Computed values

When monoclinic ordered Ge₁.₅Si₁.₅N₄ [C2] (-1% biaxial strain in the (010) plane) is calculated with LDA (remark: doubtful), the hole mass (harmonic mean over directions) is 1.371 m_e.

When cubic Ag2 Co1 Sn1 [F4̄3m] is calculated with PBEsol, the density of states within about 0.2 eV of the Fermi level is 0.717 states/eV per atom, the mean Fermi velocity is 4.293 10⁵ m/s, the spin polarisation near the Fermi level is -41.17 % and the largest spin moment on one atom is 0.900 μB.

We ran LAK on perovskite KBiO₃ and found that its calculated band gap is 0.00 eV. In experiments on KBiO3 (phase not stated), the band gap is 2.04 eV.

When cubic PbTiO₃ (on the lattice of BaTiO3) is calculated with GW (G₀W₀@PBE), the calculated band gap is 2.80 eV.